DFT results

Formula  Symmetry  System  Method  Remark  Result  measured
InAlN2  R3m  (11-20) surface, 8.3 Å film  PET-MAD-S 1.6 (machine-learned potential)  -  surface energy 1.58 J/m²  -
(110)-oriented NiCuAl2 surface  P4/mmm  6.2 Å thick layer  PBE  -  calculated band gap 0.00 eV  -
Sc3Al2N5  Immm  (010) surface, 6.6 Å film  PBE  -  electron affinity 2.93 eV  -
barium titanate  C222_1  neutral antisite titanium on the barium sublattice (Ti_Ba) (site 1 of 2), 30-atom cell, μ_i = μ_i(pure element)  MACE-MPA-0 (machine-learned potential)  -  formation energy 2.39 eV  -
(110)-oriented PtCu surface  P4mm  7.7 Å thick layer  LDA  -  surface energy 2.32 J/m²  -
NiCdSn2  -  (10-10)-oriented slab, approximately 7 Å thick, indexed in the ordered unit cell, with Ga on the outermost Sn sites  PBEsol  -  work function 4.13 eV  -
Ni2AsSb  P-6m2  -  r2SCAN  -  calculated band gap 0.00 eV  -
(010)-oriented Fe5Ni surface  Cmmm  12.1 Å thick layer  PBE  -  net magnetic moment 2.31 μB per atom  -
(11-20)-oriented MnFe3 surface  P-6m2  3.7 Å thick layer  LDA  doubtful: it includes the strain energy of another functional's geometry  surface energy 4.54 J/m²  -
(100)-oriented GaAl4P5 surface  I-4  17.4 Å thick layer  r2SCAN  doubtful: it includes the strain energy of another functional's geometry  surface energy 1.68 J/m²  -
(110)-oriented B3 aluminum phosphide surface  -  7.8 Å thick layer  MS2  -  calculated smallest direct gap 2.057 eV  bulk AlP (zincblende, F-43m): smallest direct gap = 3.62 eV (298 K)
(100)-oriented HfSnO4 surface  P-42_1m  4.8 Å thick layer  PBE  -  surface energy 1.14 J/m²  -